Simulation summary

crystal  system  theory  remark  desorption energy of the etch product [eV]
GaF3(01-12) (5-fold-coordinated site)  reaction Ga(acnac)3* → Ga vacancy + Ga(acnac)3(g) (acnac = 4-iminopent-2-en-2-olate) at a top Ga atom (originally bonded to 5 F), 2.01 nm² surface cell  rev-vdW-DF2//r2SCAN+rVV10  not checked against measurements; a state may be metastable  3.67
F-covered monoclinic HfO2(-111), 18.3 F atoms/nm²  reaction Hf(NH2)3* + F* → Hf vacancy + HfF(NH2)3(g) at a top Hf atom (originally bonded to 6 F; already out on the surface, 6.3 Å from its lattice site), after surface restructuring, in a cell of 1.31 nm²  rev-vdW-DF2//r2SCAN+rVV10  not checked against measurements; the surface has many rebuilt forms, and lower ones may exist; the surface is metastable, as it has a lower form  3.12
β-ZrF4(100) with one added ZrF4 unit  reaction ZrBr4* → ZrBr4(g) at the added Zr atom (originally bonded to 6 F), 1.54 nm² surface cell  RPBE//r2SCAN+rVV10  not checked against measurements; a state may be metastable  -0.45
ScF3(100) at its fivefold site  reaction Sc(CF3COO)3* → Sc vacancy + Sc(CF3COO)3(g) at a top Sc atom (originally bonded to 5 F), 1.62 nm² cell  HSE06-D3(BJ)//r2SCAN+rVV10  not checked against measurements; a state may be metastable; includes a rearrangement of the surface; the vacancy's form may be peculiar to r2SCAN+rVV10  6.09